Computed values

Crystal; Space group; System; Theory; Remark; Result
orthorhombic Mg5HgO6 (magnesium mercury oxide); Amm2, orthorhombic; -; r²SCAN; -; calculated lowest direct bandgap 1.751 eV
rhombohedral HfV2MoO6 (hafnium vanadium molybdenum oxide); R3, rhombohedral; -; r2SCAN+D3(BJ); doubtful: it includes the strain energy of another functional's geometry; formation energy -2.66 eV/atom
monoclinic CuGe3NiO8; Cm, monoclinic; biaxially strained by -1.5% in the (100) plane; PET-OMat-S (machine-learned potential); -; volume 10.5 Å^3/atom
monoclinic CSi3; C2/m, monoclinic; +1.5% biaxial strain parallel to (001), zero out-of-plane strain; optB86b-vdW; -; mean density of states in a window of roughly ±0.2 eV centred on E_F 0.258 states/eV per atom
orthorhombic AgNaRb2Te4Ti; C222, orthorhombic; -; GGA-PBEsol; -; "polycrystalline shear wave velocity 1.302 km/s; Debye temperature Θ_D from the average sound velocity 131.0 K"
tetragonal Pd4AuCu intermetallic; P4/mmm, tetragonal; -; EAM (force field); -; bulk elastic modulus 173 GPa
monoclinic As2GaIn5Sb4; Cm, monoclinic; -; r2SCAN+D3(BJ); -; calculated E_gap 0.00 eV
rhombohedral STeW; R3m, rhombohedral; -; HISS; -; calculated lowest direct bandgap 2.091 eV
Al4SiGe3P4; Cm; -; r²SCAN; -; calculated lowest direct bandgap 1.051 eV
rhombohedral HgSTe3Zn3; R3m, rhombohedral; -; r²SCAN; -; "lattice parameter along the a axis 4.276 Å; cell parameter along the c axis 42.20 Å; density ρ 6.051 g/cm^3; mean nearest-neighbor separation 2.561 Å"
monoclinic MnRuP4 (manganese ruthenium phosphide); P2/m, monoclinic; -; r²SCAN; -; formation energy -0.52 eV/atom
monoclinic CuNi5B6 (copper nickel boride); Cm, monoclinic; -; r²SCAN; -; ⟨d⟩ from the Cu site to its 4 NNs 2.101 Å
cubic TaMoNiAl intermetallic; F-43m, cubic; -; GGA-PBEsol; -; "elastic stiffness constant C44 75.01 GPa; VRH Poisson's ratio 0.337; v_L (polycrystal) 5.332 km/s; polycrystalline shear wave velocity 2.642 km/s; Debye temperature Θ_D from the average sound velocity 362.5 K"
Cd4S3Te; Cm; -; GGA-PBEsol; -; bulk elastic modulus 54 GPa
monoclinic Mg4Pt3AuAl2 intermetallic; C2, monoclinic; -; r²SCAN; -; formation energy -0.81 eV/atom
monoclinic I6NbO2Ta; Cm, monoclinic; -; HSE06+D3(BJ); -; calculated E_gap 1.50 eV
trigonal C2Ge2MoTa3; P3m1, trigonal; -; r2SCAN+SOC; -; volume 13.9 Å^3/atom
tetragonal CoRh2Pt intermetallic; I-4m2, tetragonal; -; AM05; -; calculated E_gap 0.00 eV
tetragonal Sc2MgSi2 (scandium magnesium silicide); P4/mbm, tetragonal; -; r2SCAN+rVV10; doubtful; mean density of states in a window of roughly ±0.2 eV centred on E_F 0.310 states/eV per atom
rhombohedral Hf2NiGa3 intermetallic; R-3m, rhombohedral; -; PET-OMat-S (machine-learned potential); without LO-TO splitting; ω_max(Γ) 298 1/cm
trigonal In4GaAlP6 (indium gallium aluminum phosphide); P3m1, trigonal; -; GFN1-xTB (tight binding); without LO-TO splitting; ω_max(Γ) 384 1/cm
trigonal SrMg5Sb4 (strontium magnesium antimonide); P-3m1, trigonal; -; r²SCAN; -; average electron effective mass 0.34 mₑ
orthorhombic Al3As2GaSb2; Pmm2, orthorhombic; -; DFT-LDA; -; formation energy -0.28 eV/atom
orthorhombic Ag3Pt5 intermetallic; Amm2, orthorhombic; -; MACE-MPA-0 (machine-learned potential); -; formation energy 0.07 eV/atom